r²SCAN+rVV10 run on K3BCl6 [C2/m] finished: calculated band-gap energy = 3.33 eV
HSE06 hybrid DFT run on LuAlF6 [Fm-3m] finished: calculated band-gap energy = 9.52 eV